* AgRhS2 (space group R3m): G₀W₀@r2SCAN (with r2SCAN's spin-orbit coupling added) calculated excess of the least direct gap over the band gap by G0W0 with spin-orbit coupling 0.14 eV